beta-SrCN$_{2}$ was studied in HSE06, where its computed direct gap E$_{g}$^dir equals 5.42 eV.

BAs–BP mixed crystal with 50% BP and Si impurities at a density of 10^17.5 cm⁻³ (growth conditions: 900 °C, anion share 0) was studied in our DFT code (r2SCAN) (remark: an upper limit), where its log10(compensating charge concentration [cm^-3]) equals 12.

P-WCu$_{2}$S$_{4}$ was studied in r2SCAN+rVV10, where its net spin moment equals 0.00 μB per atom.

Within PBE, Mn$_{2}$ThSi$_{2}$ (I4/mmm) is found to have a largest local moment of 1.75 Bohr magnetons, a J$_{s}$ of 0.00 T, a magnitude of the spin polarization at the Fermi level of 0.0 % and an energy by which FM order is favored over the best competing order of -22 meV per magnetic atom. In experiments on it, the ordered moment is 1.75 μB (tetragonal, for Mn).

BaNiGe (Pnma) was studied in r2SCAN, where its enthalpy of formation equals -0.55 eV per atom.

LuSnSbO6 (P312) was studied in r2SCAN, where its enthalpy of formation equals -2.33 eV per atom.

Within r2SCAN, W$_{2}$SiB (Cmcm) is found to have a net spin moment of 0.00 μB per atom.

Within HSE (32% exact exchange) defect energies with charge neutrality, AlGaN with 30% Al content doped with 10^19.45 cm⁻³ of silicon and grown at 1150 °C under Δμ(N) = −1 eV (remark: the most electrons that any dose of the donor gives) is found to have a log₁₀(doping limit/cm⁻³) of 19.72.

AlGeSe (P-3m1) was studied in r2SCAN+D4, where its volumetric mass density equals 4.07 g/cm³.

Within r2SCAN, TiNbB4 (P6/mmm) is found to have an enthalpy of formation of -0.95 eV per atom.

GaAuZr (P-6m2) was studied in r2SCAN+rVV10, where its volumetric mass density equals 10.81 g/cm³, its ΔE vs. competing phases equals -32 meV atom⁻¹, its atomisation energy per atom equals 4.93 eV per atom and its total density of states (TDOS) at E$_{F}$ equals 0.30 per eV per atom.

Sn$_{2}$Au$_{10}$Ba$_{5}$Rb$_{2}$ (R-3m) (spin polarization neglected) was studied in PBE, where its volumetric mass density equals 7.91 g/cm³, its atomisation energy per atom equals 3.16 eV per atom and its total density of states (TDOS) at E$_{F}$ equals 0.50 per eV per atom.

Within PBE, the (10-10) face of Pt$_{5}$Cs (P6/mmm) (different surface termination) is found to have a surface energy σ of 0.80 J/m^2.

Within Quantum ESPRESSO (PBE, charged gate), a 0.5% tensile-strained H–Ge$_{1}$Si$_{1}$Ge$_{1}$–H slab at a sheet electron density of 1.5×10¹³ cm⁻² is found to have a Stark-induced change in the band gap of -22 meV, a voltage on the gate of 2.07 V and a t$_{CET}$ of 1.71 nm.

Within our DFT code (PBEsol), SiC: 4H-SiC with 1 C, 1 N and 1 O added, and 2 Si removed, structure 06467b is found to have an energy change from the start of -0.56 eV.

Zn$_{2}$OsH$_{6}$ (R-3) was studied in r2SCAN, where its atomic volume equals 9.5 Å³/atom.

Within r2SCAN, cubic BaF2 (Fm-3m) is found to have a net spin moment of 0.00 μB per atom.

Within HSE06, CuRbTe (P6$_{3}$/mmc) is found to have a computed direct gap E$_{g}$^dir of 1.59 eV.

CuLi$_{3}$SiS$_{4}$ (Pnma) was studied in r2SCAN, where its net spin moment equals 0.00 μB per atom.

(P, O)-codoped MoS$_{2}$ (10^19.3 and 10^16.6 cm⁻³, respectively) grown at 1100 °C with anion share 0.55 under a hydrogen partial pressure of 10^−4 bar and post-annealed at 600 °C was studied in our DFT code (r2SCAN) (remark: hydrogen from H2 or its compound with the anion, whichever gives it the lower chemical potential), where its log10 of the free hole concentration p in cm⁻³ equals 18.68, its acceptor ionization energy equals 0.109 eV and its thermodynamic supersaturation equals -0.0414 eV.

NbS2Cl2 (C2/m) was studied in HSE06+D3, where its computed electronic band gap equals 2.40 eV. When it is measured, the band gap is 1.89 eV (single crystal, 298 K, indirect, optical absorption).

SnLaLi (Pnma) was studied in PBEsol, where its enthalpy of formation equals -0.69 eV per atom.

Cu$_{4}$Sc$_{3}$Ge$_{4}$ (Immm) was studied in r2SCAN, where its volumetric mass density equals 6.52 g/cm³, its ΔE vs. competing phases equals -39 meV atom⁻¹, its atomisation energy per atom equals 4.54 eV per atom and its total density of states (TDOS) at E$_{F}$ equals 0.20 per eV per atom.

Within r2SCAN, MgSrBaGe$_{2}$ (Amm2) is found to have a volumetric mass density of 4.51 g/cm³, a ΔE vs. competing phases of 19 meV atom⁻¹, an atomisation energy per atom of 3.32 eV per atom and a total density of states (TDOS) at E$_{F}$ of 0.12 per eV per atom.